Task: estimate the r2SCAN result for LaY2RhPd2Al3 (space group Amm2, #38) (+3% uniaxial strain along [001]).
Answer: lattice constant a 3.935 Å, b lattice parameter 12.54 Å, cell parameter along the c axis 7.465 Å, density 6.433 g cm⁻³, average nearest-neighbor distance ⟨d_NN⟩ 2.750 Å and distance from lanthanum to the closest atom in its first coordination shell 2.963 Å

Q: What does HSE06 give for Zr3AlN (space group Cmcm, #63) (+3% uniaxial strain along [001])?
A: The calculated energy band gap is 0.00 eV.

Task: estimate the MACE-MPA-0 (machine-learned potential) result for La4CuO7 (space group C2/m, #12) (+1.6% uniaxial strain along [100]).
Answer: atomic volume 15.5 Å3/atom

Q: What does MS1 give for BaMoSe3 (space group P63/mmc, #194) (at 3 GPa)?
A: The magnetization M is 0.27 Bohr magnetons per atom.

Q: What does PBEsol give for RuNi2Pt2Pd (space group I4mm, #107)?
A: The formation energy is 0.00 eV/atom.

Q: What does rMGGAC give for BaGe3S4 (space group Cmmm)?
A: The calculated lowest direct band-gap energy E_dir is 0.827 eV.

Task: estimate the HSE06 result for CdSe (space group Fm-3m) (+5.4% shear strain between [110] and [001]) (remark: doubtful).
Answer: calculated energy band gap 0.26 eV
Measurements on unstrained CdSe (hexagonal) find a band gap of 1.75 eV (A valence band).

Q: What does MACE-MPA-0 (machine-learned potential) give for Bi6O8Te (space group R-3, #148)?
A: The stiffness matrix element C44 is 13.41 GPa, the ν (Hill average) is 0.253, the longitudinal wave speed c_L in a polycrystal is 2.617 km/s, the aggregate shear-wave velocity V_S is 1.504 km/s and the Debye temperature Θ_D from the average sound velocity is 179.3 K.

Q: What does HSE06 give for Mg2PbZnS4 (space group Pm)?
A: The density is 3.895 g cm⁻³, the average nearest-neighbor distance ⟨d_NN⟩ is 2.435 Å, the lattice constant a is 6.762 Å, the b lattice parameter is 4.028 Å, the cell parameter along the c axis is 7.719 Å and the cell angle beta (conventional cell) is 114.3 deg.

Task: estimate the LMBJ result for Cs2TeO4 (space group I4/mmm, #139).
Answer: harmonic mean of the directional hole effective masses 2.029 m_0

Q: What does PBEsol give for NbMoRuCu (space group F-43m, #216)?
A: The atomic volume is 14.5 Å3/atom.

Task: estimate the rev-vdW-DF2 result for CuC2N3 (space group Cmcm, #63) (-2% uniaxial strain along [001]).
Answer: conduction-band effective mass 0.40 m_0

Q: What does LDA give for VSnNbS6 (space group Cm) (remark: doubtful: the smearing may have much effect on the result)?
A: The magnetization M is 0.05 Bohr magnetons per atom.

Q: What does BEEF-vdW give for RuSn4 (space group P3121)?
A: The atomic volume is 24.2 Å3/atom.

Q: What does PET-OMAD-S (machine-learned potential) give for La5Ge4 (space group C2/m, #12)?
A: The lowest q = 0 optical phonon frequency ν_opt (minus sign if imaginary) is 43.87 cm⁻¹.

Q: What does PET-OMat-S (machine-learned potential) give for CoNi2Cu2Al5 (space group P4mm, #99)?
A: The stiffness matrix element C44 is 101.8 GPa, the ν (Hill average) is 0.326, the longitudinal wave speed c_L in a polycrystal is 6.079 km/s, the aggregate shear-wave velocity V_S is 3.089 km/s and the Debye temperature Θ_D from the average sound velocity is 445.3 K.